{"compound": "α-cristobalite SiO2(101) with 4.9 single silanols per nm²", "system": "band of the O-H stretch of weakly hydrogen-bonded OH bonded to Si (the lower in wavenumber of 2 such; 2 modes per cell) at the reacting site before the step O-H* + SiPh(OMe)3 → O-SiPh(OMe)2* + MeOH, 1.6 nm² cell", "method": "PBEsol", "remark": "not checked against measurements", "IR intensity per cell with the field normal to the surface [km/mol]": 30}